Computed values

cubic TaMo$_{15}$ (space group Pm-3m), +1.5% biaxial strain in the (001) plane, other dimensions held; HSE12; calculated energy band gap: 0.00 eV
tetragonal Fe$_{3}$B$_{2}$ (space group P4/mbm), at 6 GPa; GGA-PBEsol; a-axis length: 5.401 Å; cell length c: 2.809 Å; density ρ: 7.668 g/cm3; mean distance to the closest neighbouring atom: 2.019 Å
hexagonal K2AgCuTe2 (space group P-6m2); HSE; ΔH$_{f}$: -0.75 eV atom⁻¹
orthorhombic YWO$_{4}$ (space group Cmmm); GGA-PBEsol; ΔH$_{f}$: -2.69 eV atom⁻¹
triclinic CuAgAl$_{2}$S$_{2}$Te$_{2}$ (space group P1), P1 order with 58% unlike pairs; PBEsol+D3(BJ) (remark: doubtful: it includes the strain energy of another functional's geometry); relative energy vs. the P1 ordering with 67% heteroatomic pairs: 20.45 meV per atom
orthorhombic Ta$_{4}$Co$_{3}$Ir$_{3}$Al$_{6}$ (space group Fmm2), Fmm2 order with 75% unlike pairs; r²SCAN; ΔH$_{f}$: -0.38 eV atom⁻¹
monoclinic C$_{2}$H$_{6}$S$_{6}$ (space group P2$_{1}$/c); rVV10; reciprocal of the direction-averaged inverse hole effective mass: 2.928 m0
tetragonal MnZn (space group P4/mmm), spins 120° spiral; DFT-LDA; net magnetization: 0.00 μB/atom
moganite (silicon(IV) oxide) (space group C2/c), -3% uniaxial strain along [100]; MGGAC (remark: doubtful); reciprocal of the direction-averaged inverse hole effective mass: 3.290 m0
triclinic C$_{6}$H$_{6}$AlIO$_{2}$ (space group P-1), at 2 GPa; rVV10 (remark: doubtful); reciprocal of the direction-averaged inverse hole effective mass: 2.390 m0
nickeline (NiAs) (space group P63/mmc), +0.75% biaxial strain in the (0001) plane; DFT-LDA; density of states within about 0.2 eV of the Fermi energy: 0.576 states/eV per atom; average band velocity magnitude at E$_{F}$: 5.386 10⁵ m/s; E$_{strained}$ − E$_{unstrained}$: 1.118 meV per atom; average in-plane stress (tensile positive): 1.868 GPa
brannerite-type ZnV2O6 (space group C2/m), -2% uniaxial strain along [001]; mBJ; reciprocal of the direction-averaged inverse hole effective mass: 1.491 m0
orthorhombic Ca$_{2}$HfS$_{4}$ (space group Pbam); r²SCAN; ΔH$_{f}$: -2.17 eV atom⁻¹
monoclinic C$_{5}$FeS$_{5}$ (space group C2/c), at 2 GPa; r²SCAN+rVV10; distance from iron to the furthest atom in its first coordination sphere: 1.783 Å; volume change: -14.06 %
GaSiO3 (space group P-31m); GGA-PBEsol; average electron effective mass: 0.39 m0
monoclinic MoPt$_{2}$Se$_{5}$Te (space group Cm); r²SCAN+rVV10; shortest center-to-vertex distance in the Mo coordination polyhedron: 2.385 Å; distance from molybdenum to the furthest atom in its first coordination sphere: 3.063 Å
HfSnTe4 (space group P-3m1), at 4 GPa; r²SCAN+D3(BJ); V/N: 28.5 Å³ per atom
orthorhombic SrZrO$_{3}$ (strontium zirconium trioxide) (space group Cmcm), +3.6% shear strain between [100] and [001]; r²SCAN; average electron effective mass: 0.62 m0
tetragonal VSiP (space group P4/nmm); HSE; V/N: 12.9 Å³ per atom
tetragonal BaLa$_{2}$O$_{2}$ (space group I4/mmm); GGA-PBEsol; ΔH$_{f}$: -2.27 eV atom⁻¹
TaRuCoGa (space group F-43m), +1% biaxial strain in the (111) plane; HSE; calculated energy band gap: 0.00 eV
monoclinic Cd$_{6}$S$_{3}$SeTe$_{2}$ (space group Cm); PET-MAD-S 1.6 (machine-learned potential); bulk modulus B: 48 GPa
rhombohedral CdAlBSnO$_{6}$ (space group R3); HSE06+BSE; refractive index at 589 nm including excitonic effects: 1.954
cubic Ca$_{6}$AlFeO$_{2}$ (space group Fm-3m); PET-OMat-S (machine-learned potential); V/N: 22.9 Å³ per atom
tetragonal Fe$_{14}$CoPd (space group I4/mmm); MACE-MPA-0 (machine-learned potential) (remark: without LO-TO splitting); ω$_{max}$(Γ): 257 cm⁻¹
CsCl-type RuGa, -1.5% biaxial strain in the (001) plane; DFT-LDA; density of states within about 0.2 eV of the Fermi energy: 0.866 states/eV per atom; average band velocity magnitude at E$_{F}$: 4.951 10⁵ m/s
triclinic MnPd$_{4}$Au (space group P-1); PBEsol+DMFT; largest local d moment surviving at long times in the paramagnet: 4.088 μB; maximum equal-time d-shell moment: 4.166 μB
monoclinic Pb$_{4}$Cd$_{2}$Se$_{3}$Te$_{3}$ (space group Cm), at 1.5 GPa; r²SCAN; calculated smallest valence-to-conduction band gap at the same k-point: 1.028 eV
SrCoCu4 (space group P-6m2); PET-OMat-S (machine-learned potential); V/N: 15.6 Å³ per atom
tetragonal V$_{2}$PdCu (space group P4/mmm); PET-OMat-S (machine-learned potential); V/N: 13.4 Å³ per atom
InSe (indium(II) selenide), isolated sheet; HSE06@PBE; VBM depth below vacuum: 6.37 eV
orthorhombic BaGaCuS$_{3}$ (space group Cmcm); BLYP (remark: doubtful: it includes the strain energy of another functional's geometry); ΔH$_{f}$: -1.00 eV atom⁻¹